Q: What does r2SCAN meta-GGA give for monoclinic Ag5GdRa2S6 (C2/m)?
A: The mean Bader basin volume V_Bader of Ag is 20.1 Å3, the mean Bader basin volume V_Bader of Ra is 29.7 Å3, the mean Bader basin volume V_Bader of Gd is 17.0 Å3 and the mean Bader basin volume V_Bader of S is 26.8 Å3.